Within HLE17, iron metagermanate (space group #51) (constrained to the CuGeO3 lattice) is found to have a maximum site-projected spin moment of 3.622 μB.

Within r2SCAN, AlBaSr2 (space group #99) is found to have a wavenumber of the lowest-lying optical phonon at the Brillouin zone centre (negative if imaginary) of 49.59 cm^-1.